Simulation summary

Q: What does HSE06 + one-dimensional multiphonon theory give for Al on Ga's site next to a vacancy of Zn in InGaZnO4 [P2/m] (with its cations ordered, net spin 1 μB at charge -1 and 0 μB at charge -2) (remark: one charge is never the lowest (negative U); the carrier changes its orbital on the way; from an extrapolated curve; near or past the s-wave limit, so it only shows fast capture; such values missed their lab check badly, and real capture can be far faster)?
A: The direct multiphonon-emission cross section for valence-band hole capture at room temperature, q = -2 is 4.3e-13 cm², the direct multiphonon-emission cross section for valence-band hole capture at 150 K, q = -2 is 9.7e-13 cm², the direct multiphonon-emission cross section for valence-band hole capture at 450 K, q = -2 is 2.5e-13 cm², the Cp (300 K, direct multiphonon capture, defect charge q = -2 before capture) is 3.5e-06 cm³/s and the activation energy of the hole capture cross section near 300 K for charge state -2 is -0.03 eV.

Q: What does HISS + one-dimensional multiphonon theory with HSE06 coupling give for a Ge dopant on a Ga site next to a F dopant on a N site (Ge_Ga–F_N) in wurtzite GaN (total spin moment of 1 μB in the +2 charge state and 0 μB in the +1 charge state) (remark: one charge is never the lowest (negative U); the pair isn't bound at some charges; such values missed their lab check badly, and real capture can be far faster)?
A: The direct multiphonon-emission cross section for valence-band hole capture at room temperature, q = +1 is 7.1e-19 cm².

Q: What does DD-r2SCAN + one-dimensional multiphonon theory with HSE06 coupling give for a Nb dopant on a Hf site next to an In dopant on a Hf site (Nb_Hf–In_Hf) in monoclinic HfO2 (total magnetic moment 1 μB for q = -1 and 2 μB for q = -2, metastable configuration at q = -1) (remark: the pair isn't bound at some charges; such values missed their lab check badly, and real capture can be far faster)?
A: The direct NMP electron capture cross section, 300 K, charge state -1 is 4.7e-18 cm².

Task: estimate the HISS + one-dimensional multiphonon theory with HSE06 coupling result for a Mo dopant on a Ti site (Mo_Ti) in rutile (TiO2) (total spin moment of 0 μB in the +2 charge state and 1 μB in the +1 charge state) (remark: depends on the cell's size; from an extrapolated curve; other routes probably dominate; such values missed their lab check badly, and real capture can be far faster).
Answer: direct NMP electron capture cross section, 300 K, charge state +2 2.4e-16 cm²

Q: What does r2SCAN + one-dimensional multiphonon theory with HSE06 coupling give for a N interstitial (N_i) in diamond (C) (total spin moment of 1 μB in the 0 charge state and 0 μB in the -1 charge state) (remark: other routes probably dominate; such values missed their lab check badly, and real capture can be far faster)?
A: The direct NMP electron capture cross section, 300 K, charge state 0 is 6.7e-23 cm².

Q: What does r2SCAN + one-dimensional multiphonon theory with HSE06 coupling give for a P dopant on a Si site next to a P dopant on a Si site (P_Si–P_Si) in beta-Si3N4 (total spin moment of 0 μB in the 0 charge state and 1 μB in the -1 charge state) (remark: it has rearranged away from the named sites; one charge is never the lowest (negative U); other routes probably dominate; such values missed their lab check badly, and real capture can be far faster)?
A: The direct multiphonon-emission cross section for valence-band hole capture at room temperature, q = -1 is 3.5e-22 cm².

Q: What does HISS + one-dimensional multiphonon theory with HSE06 coupling give for a vacant Zn site next to a N dopant on an O site (Va_Zn–N_O) in B4 ZnO (total magnetic moment 1 μB for q = 0 and 2 μB for q = -1, metastable configuration at q = 0) (remark: one charge is never the lowest (negative U); may be a broken-symmetry spin state; from an extrapolated curve; near or past the s-wave limit, so it only shows fast capture; such values missed their lab check badly, and real capture can be far faster)?
A: The direct multiphonon-emission cross section for valence-band hole capture at room temperature, q = -1 is 4.4e-13 cm².

Q: What does HISS + one-dimensional multiphonon theory with HSE06 coupling give for a N interstitial (N_i) in HfZrO4 [Pc] (total spin moment of 0 μB in the +1 charge state and 1 μB in the 0 charge state) (remark: a lower electronic state was found; one vibration describes it poorly; the carrier changes its orbital on the way; the host also self-traps holes; such values missed their lab check badly, and real capture can be far faster)?
A: The direct multiphonon-emission cross section for valence-band hole capture at room temperature, q = 0 is 2.1e-18 cm².

Q: What does r2SCAN + one-dimensional multiphonon theory with HSE06 coupling give for P on Si's site next to Sn on Si's site in α-quartz SiO2 [P3221] (net spin 0 μB at charge +1 and 1 μB at charge 0) (remark: one vibration describes it poorly; such values missed their lab check badly, and real capture can be far faster)?
A: The direct multiphonon-emission cross section for valence-band hole capture at room temperature, q = 0 is 6.8e-21 cm².

Q: What does HSE06 + one-dimensional multiphonon theory give for a vacant As site next to a Te dopant on an As site (Va_As–Te_As) in zinc-blende GaAs [F-43m] (total spin moment of 0 μB in the +2 charge state and 1 μB in the +1 charge state) (remark: one charge is never the lowest (negative U); one vibration describes it poorly; such values missed their lab check badly, and real capture can be far faster)?
A: The direct multiphonon-emission cross section for valence-band hole capture at room temperature, q = +1 is 1.2e-15 cm², the direct multiphonon-emission cross section for valence-band hole capture at 150 K, q = +1 is 2.6e-16 cm², the direct multiphonon-emission cross section for valence-band hole capture at 450 K, q = +1 is 2e-15 cm², the Cp (300 K, direct multiphonon capture, defect charge q = +1 before capture) is 1.8e-08 cm³/s and the activation energy of the hole capture cross section near 300 K for charge state +1 is 0.04 eV.

Q: What does DD-r2SCAN + one-dimensional multiphonon theory with HSE06 coupling give for a Ge dopant on a Zn site (Ge_Zn) in sphalerite ZnTe (total spin moment of 0 μB in the +2 charge state and 1 μB in the +1 charge state) (remark: other routes probably dominate; depends on where the coupling is taken; such values missed their lab check badly, and real capture can be far faster)?
A: The direct multiphonon-emission cross section for valence-band hole capture at room temperature, q = +1 is 4.8e-20 cm².

Q: What does DD-r2SCAN + one-dimensional multiphonon theory with HSE06 coupling give for Cu on B's site in zinc-blende BAs (net spin 2 μB at charge 0 and 1 μB at charge -1) (remark: the spin is unsure; from an extrapolated curve; other routes probably dominate; such values missed their lab check badly, and real capture can be far faster)?
A: The direct multiphonon-emission cross section for valence-band hole capture at room temperature, q = -1 is 4.9e-18 cm².